Calculated properties

When the gas-phase dissociation YPhCl2 → YCl2 + Ph is calculated with PBE0-D3(BJ)//ωB97X-D3(BJ) (remark: not checked against measurements), the energy required to break the bond at T = 0 K is 3.32 eV.
When the gas-phase dissociation TePhCl → TePh + Cl is calculated with PBE0-D3(BJ)//ωB97X-D3(BJ) (remark: not checked against measurements), the energy required to break the bond at T = 0 K is 2.58 eV.
When the vapor-phase elimination of atomic Cl from LaCl3(CO) to give LaCl2(CO) is calculated with r2SCAN-D4//ωB97X-D3(BJ) (remark: not checked against measurements), the energy required to break the bond at T = 0 K is 4.69 eV.
When the gas-phase dissociation MgCp(NEt2) → Mg(NEt2) + Cp is calculated with r2SCAN-D4//ωB97X-D3(BJ) (remark: not checked against measurements), the energy required to break the bond at T = 0 K is 3.46 eV.
When the gas-phase dissociation NbF4(NEtMe) → NbF4 + NEtMe is calculated with PBE0-D3(BJ)//ωB97X-D3(BJ) (remark: not checked against measurements), the energy required to break the bond at T = 0 K is 2.97 eV.
When the gas-phase dissociation AsMe2(OtBu) → AsMe2 + OtBu is calculated with r2SCAN-D4//ωB97X-D3(BJ) (remark: not checked against measurements), the energy required to break the bond at T = 0 K is 2.91 eV.
We ran ωB97M-V//ωB97X-D3(BJ) on the gas-phase dissociation Sn(MeCp)2 → Sn(MeCp) + MeCp (remark: not checked against measurements) and found that its energy required to break the bond at T = 0 K is 2.67 eV.
When the unimolecular gas-phase decomposition of Cr(CO)4(NH3) to Cr(CO)3(NH3) + CO is calculated with B2GP-PLYP-D3(BJ)//ωB97X-D3(BJ) (remark: not checked against measurements), the energy required to break the bond at T = 0 K is 1.74 eV.
When the gas-phase dissociation CrCp(NH2) → CrCp + NH2 is calculated with B2GP-PLYP-D3(BJ)//ωB97X-D3(BJ) (remark: not checked against measurements), the energy required to break the bond at T = 0 K is 3.65 eV.
When the gas-phase dissociation La(OH)(OEt)2 → La(OH)(OEt) + OEt is calculated with CCSD(T)//ωB97X-D3(BJ) (remark: not checked against measurements; a structure keeps a stray imaginary mode), the energy required to break the bond at T = 0 K is 4.68 eV.
We ran r2SCAN-D4//ωB97X-D3(BJ) on the gas-phase dissociation Ti(SiH3)(NMe2)3 → Ti(SiH3)(NMe2)2 + NMe2 (remark: not checked against measurements) and found that its energy required to break the bond at T = 0 K is 3.56 eV.
We ran CCSD(T)//ωB97X-D3(BJ) on the gas-phase dissociation Zr(NMe2)(OH)3 → Zr(OH)3 + NMe2 (remark: not checked against measurements) and found that its energy required to break the bond at T = 0 K is 3.75 eV.
We ran CCSD(T)//ωB97X-D3(BJ) on the gas-phase dissociation GeCl2(PMe3) → GeCl(PMe3) + Cl (remark: not checked against measurements) and found that its energy required to break the bond at T = 0 K is 3.95 eV.
We ran ωB97M-V//ωB97X-D3(BJ) on the gas-phase dissociation Ru(NH2)(hfac)(CO)2 → Ru(NH2)(CO)2 + hfac (hfac: hexafluoroacetylacetonato) (remark: not checked against measurements) and found that its energy required to break the bond at T = 0 K is 3.60 eV.
We ran r2SCAN-D4//ωB97X-D3(BJ) on the gas-phase dissociation Zr(OMe)3(OSiMe3) → Zr(OMe)3 + OSiMe3 (remark: not checked against measurements) and found that its energy required to break the bond at T = 0 K is 5.45 eV.
We ran B2GP-PLYP-D3(BJ)//ωB97X-D3(BJ) on the gas-phase dissociation RhCp(CO)(thf) → RhCp(CO) + THF (thf: tetrahydrofuran) (remark: not checked against measurements; a ground state's spin is unsure) and found that its energy required to break the bond at T = 0 K is 1.10 eV.
When the gas-phase dissociation PtHMe(cod) → PtHMe + cod (cod: 1,5-cyclooctadiene) is calculated with B2GP-PLYP-D3(BJ)//ωB97X-D3(BJ) (remark: not checked against measurements), the energy required to break the bond at T = 0 K is 2.78 eV.
When MoCl5(thf) → MoCl5 + thf in the gas phase (thf: tetrahydrofuran) is calculated with B2GP-PLYP-D3(BJ)//ωB97X-D3(BJ) (remark: not checked against measurements), the energy required to break the bond at T = 0 K is 0.98 eV.
When the gas-phase dissociation GeCl2(NEtMe) → GeCl(NEtMe) + Cl is calculated with CCSD(T)//ωB97X-D3(BJ) (remark: not checked against measurements), the energy required to break the bond at T = 0 K is 1.90 eV.
We ran CCSD(T)//ωB97X-D3(BJ) on the gas-phase dissociation PdCp(NH2) → Pd(NH2) + Cp (remark: not checked against measurements; some of this molecule's thresholds have a large triples correction) and found that its energy required to break the bond at T = 0 K is 2.61 eV.
When the gas-phase dissociation Co(CO)(NO)(thf) → Co(CO)(NO) + THF (thf: tetrahydrofuran) is calculated with B2GP-PLYP-D3(BJ)//ωB97X-D3(BJ) (remark: not checked against measurements), the energy required to break the bond at T = 0 K is 0.57 eV.
We ran B2GP-PLYP-D3(BJ)//ωB97X-D3(BJ) on the gas-phase dissociation SeCl(OSiMe3) → SeCl + OSiMe3 (remark: not checked against measurements) and found that its energy required to break the bond at T = 0 K is 2.91 eV.
We ran PBE0-D3(BJ)//ωB97X-D3(BJ) on the gas-phase dissociation AlCl2(hmds) → AlCl(hmds) + Cl (hmds: bis(trimethylsilyl)amido) (remark: not checked against measurements) and found that its energy required to break the bond at T = 0 K is 5.05 eV.
When the gas-phase dissociation MoCl5(NiPr2) → MoCl4(NiPr2) + Cl is calculated with PBE0-D3(BJ)//ωB97X-D3(BJ) (remark: not checked against measurements), the energy required to break the bond at T = 0 K is 1.03 eV.
When the gas-phase dissociation SbH2(NEt2) → SbH(NEt2) + H is calculated with B2GP-PLYP-D3(BJ)//ωB97X-D3(BJ) (remark: not checked against measurements), the energy required to break the bond at T = 0 K is 2.52 eV.
When the gas-phase dissociation Ni(OH)(hfac) → Ni(OH) + hfac (hfac: hexafluoroacetylacetonato) is calculated with r2SCAN-D4//ωB97X-D3(BJ) (remark: not checked against measurements), the energy required to break the bond at T = 0 K is 4.61 eV.
We ran CCSD(T)//ωB97X-D3(BJ) on the gas-phase dissociation ZnMe(SiMe3) → ZnMe + SiMe3 (remark: not checked against measurements) and found that its energy required to break the bond at T = 0 K is 3.01 eV.
When the gas-phase dissociation LaCl2(OEt) → LaCl2 + OEt is calculated with ωB97M-V//ωB97X-D3(BJ) (remark: not checked against measurements; a structure keeps a stray imaginary mode), the energy required to break the bond at T = 0 K is 5.02 eV.
We ran PBE0-D3(BJ)//ωB97X-D3(BJ) on the gas-phase dissociation YCl3(NMe3) → YCl3 + NMe3 (remark: not checked against measurements) and found that its energy required to break the bond at T = 0 K is 1.72 eV.
When the gas-phase dissociation BMe2(CH2Ph) → BMe(CH2Ph) + CH3 is calculated with r2SCAN-D4//ωB97X-D3(BJ) (remark: not checked against measurements), the energy required to break the bond at T = 0 K is 4.09 eV.
When the gas-phase dissociation BMe2(OSiMe3) → BMe(OSiMe3) + CH3 is calculated with CCSD(T)//ωB97X-D3(BJ) (remark: not checked against measurements), the energy required to break the bond at T = 0 K is 4.30 eV.
We ran r2SCAN-D4//ωB97X-D3(BJ) on the gas-phase dissociation Hf(OMe)4(thf) → Hf(OMe)4 + THF (thf: tetrahydrofuran) (remark: not checked against measurements) and found that its energy required to break the bond at T = 0 K is 0.55 eV.